DFT results

| Formula | Case | Functional | Remark | Result |
|---|---|---|---|---|
| additional He atom in a-Ta36Si14N50 | in one cell, at the most stable site, with nearby atoms N 2.48, N 2.52, N 2.54, N 2.55, N 2.57, N 2.59, Si 2.66, Ta 2.68, Ta 2.77, N 2.80, Ta 2.93, Ta 3.16, Ta 3.18, Ta 3.22 Å away, without zero-point energy | DFT-r2SCAN | not checked against measurements; a cell of the glass isn't fully settled; a learned potential made the glass | solution energy at the most stable site (per atom, from He gas) 0.58 eV |
| additional F atom in a-Al60Ti40 | most favorable site in a single supercell, 2.00, 2.03, 2.06 and 2.08 Å from nearby Ti atoms, zero-point energy not included | PBEsol on rescaled r2SCAN geometries | not checked against measurements; a learned potential made the glass | solution energy at the most stable site (per atom, from F2 gas) -3.53 eV |
| additional N atom in a-Mo2C | one cell, most favorable site, Mo–2.11/2.12/2.16/2.20/2.26/2.35 Å, ZPE neglected | PBEsol on rescaled r2SCAN geometries | not checked against measurements; a most stable site has a host atom moved to another place, and a lower one may have been missed; a learned potential made the glass | solution energy at the most stable site (per atom, from N2 gas) -1.36 eV |
| additional Br atom in a-Ti37Al27C36 | in one cell, at the most stable site, with nearby atoms Al 2.54, Ti 2.54, Ti 2.72, Ti 2.75, Al 2.79, Ti 2.93, Ti 3.18 Å away, without zero-point energy | PBEsol on rescaled r2SCAN geometries | not checked against measurements; a most stable site has a host atom moved to another place, and a lower one may have been missed; a learned potential made the glass | solution energy at the most stable site (per atom, from Br2 gas) -0.64 eV |
| additional O atom in a-W50Si20N30 | most favorable site in a single supercell, 2.04, 2.05, 2.07 and 2.18 Å from nearby W atoms, zero-point energy not included | RPBE on rescaled r2SCAN geometries | not checked against measurements; a learned potential made the glass | solution energy at the most stable site (per atom, from triplet O2 gas) -2.90 eV |
| additional Br atom in a-W2N | in one cell, at the most stable site, with nearby atoms W 2.55, W 2.68, W 2.73, N 2.89, W 2.93, W 2.95, W 3.21 Å away, without zero-point energy | DFT-r2SCAN | not checked against measurements; a site's energy may be too low, if the glass itself settled; a most stable site has a host atom moved to another place, and a lower one may have been missed; a learned potential made the glass | solution energy at the most stable site (per atom, from Br2 gas) 0.98 eV |
| additional S atom in a-WN | single structural model, most stable position, neighboring tungsten atoms at 2.34, 2.44 and 2.53 Å, no zero-point correction | RPBE on rescaled r2SCAN geometries | not checked against measurements; a learned potential made the glass | solution energy at the most stable site (per atom, from triplet S2 gas) -0.68 eV |
| additional Br atom in a-Ti42Si8N50 | single cell, most stable site, neighbours Ti 2.50, 2.60, 2.71, 2.84, 3.12 Å, no ZPE | PBEsol on rescaled r2SCAN geometries | not checked against measurements; a site's energy may be too low, if the glass itself settled; a most stable site has a host atom moved to another place, and a lower one may have been missed; a learned potential made the glass | solution energy at the most stable site (per atom, from Br2 gas) -1.58 eV |